Calculated properties

orthorhombic bismuth manganese trioxide
functional: HISS
max. atomic spin moment ms: 3.640 μB
experiment: BiMnO3 (monoclinic perovskite, C2): ordered moment 3.2 μB (for Mn, 20 K, neutron powder diffraction)

InSnCrF6 (indium tin chromium fluoride) [P3], 2D sheet, 1-layer-thick film
functional: DFT-HSE06
max. atomic spin moment ms: 2.875 μB